DFT results

* C$_{4}$H$_{6}$CuO$_{5}$ in #31: HSE calculated minimum direct band gap 4.39 eV
* C$_{12}$H$_{28}$Cd$_{3}$N$_{30}$O$_{2}$ in #5: r2SCAN+rVV10 mean atomic volume 9 Å^3/atom
* C8H5MnO3 in P21/c: r²SCAN r2SCAN gap without SOC 3.95 eV
* C$_{8}$H$_{6}$CuN$_{8}$ in #15: r2SCAN+rVV10 shifted to the HSE06 gap index of refraction at 46° to the a-axis for a wavelength of 589 nm 1.66, n$_{b}$(589 nm) 1.68, 589 nm refractive index for polarization 42° off the c-axis 1.81